HSE06 run on CuSbSe (Pmn21) finished: calculated electronic band gap = 0.00 eV
r2SCAN+rVV10 run on trigonal MgCdSeS (P3m1) finished: calculated electronic band gap = 1.95 eV